DFT results

With rev-vdW-DF2, we obtain for gaseous ZnC11H23NO, the monomer of Zn2(C9H18NO)2(Et)2 (C9H18NO has SMILES CC1(C)CCCC(C)(C)N1[O-]) (from the crystal with space group C2/c, 2 formula units per primitive cell) a dipole moment magnitude of 1.46 D.
With PBE0-D3(BJ), we obtain for gaseous SiHCl3 a dipole moment (magnitude) of 0.80 D, an ε_HOMO of -9.41 eV, a computed HOMO–LUMO energy gap of 8.99 eV, a zero-point energy, E_ZPE of 37.0 kJ mol⁻¹ and a S° at 298 K of 315 J/(mol K).
With PBE0-D3(BJ), we obtain for gaseous Co(MeCp)2 (remark: a ground state's spin is unsure) a permanent electric dipole moment of 0.55 D, an ε_HOMO of -4.25 eV, a computed HOMO-LUMO energy gap of 3.20 eV, an E_ZPVE of 585.0 kJ mol⁻¹, a standard molar entropy S°_m(298 K) of 460 J/(mol K) and a calculated harmonic wavenumber of the strongest IR absorption band of 806 cm⁻¹.
Calculations on gaseous ZnC11H27N3O, the monomer of Zn2(C10H24N3O)2(Me)2 (C10H24N3O has SMILES CN(C)CC([O-])(CN(C)C)CN(C)C) (from the crystal with space group P21/c, 2 formula units per primitive cell) with rev-vdW-DF2 yield a dipole moment magnitude of 3.43 D.
Calculations on gaseous MoO2Cl2(OMe2) with PBE0-D3(BJ) yield a permanent electric dipole moment of 4.38 D, an ε_HOMO of -8.73 eV, a computed HOMO-LUMO energy gap of 5.67 eV, an E_ZPVE of 240.8 kJ mol⁻¹, a standard molar entropy S°_m(298 K) of 450 J/(mol K) and a calculated harmonic wavenumber of the strongest IR absorption band of 1022 cm⁻¹.
With ωB97M-V without VV10//ωB97X-D3(BJ), we obtain for gaseous Sn(NEtMe)2 (name: bis(ethylmethylamido)tin) a permanent electric dipole moment of 0.26 D.
With ωB97X-D3(BJ), we obtain for gaseous WF4 a magnitude of the dipole moment of 0.01 D.
Calculations on gaseous BMe3(AsH3) (name: (arsine)trimethylboron) with ωB97M-V without VV10//ωB97X-D3(BJ) yield a permanent electric dipole moment of 0.15 D.